DFT results

α-Co₂P₂O₇; HSE06; computed E_gap: 4.7 eV
RaAu₂O₄ (space group I4₁/a); HSE06; computed E_gap: 3.0 eV
FeMo₂Te₄ (space group P1); HSE06; computed E_gap: 0.0 eV
InIrS (space group Pmn2₁); HSE06; computed E_gap: 0.9 eV
Na₂Cu₂ZrS₄ (space group C2/m); HSE06; computed E_gap: 0.7 eV
RbSiS3 (space group P-1); HSE06; computed E_gap: 3.3 eV
NaAgVBr6 (space group C2); HSE06; computed E_gap: 0.8 eV
La₈Ir₂Pt₃ (space group C2/m); r²SCAN; computed E_gap: 0.0 eV
CH3KN2O (space group Pbca); HSE06; computed E_gap: 6.1 eV
Na₆BaI₈ (space group Fm3̄m); HSE06; computed E_gap: 4.6 eV
MgPt3Ga2 (space group P6/mmm); r²SCAN; computed E_gap: 0.0 eV
Rb₃PdO₂ (space group Pnnm); r2SCAN+rVV10; computed E_gap: 0.3 eV